DFT results

crystal  symmetry  system  theory  off-diagonal share of the lattice thermal conductivity at 200 K in an MLIP-based BTE calculation [%]  Γ_4ph/Γ_total of heat-carrying modes (200 K, BTE, ML potential) [%]  phonon mean free path at 50% cumulative lattice thermal conductivity at 200 K (BTE, machine-learning potential) [nm]
orthorhombic Cs2Te3  Cmc2_1, no. 36  temperature: 200  Boltzmann equation in PET-MAD, on a structure that the potential relaxed and DFT didn't  15  12  10.7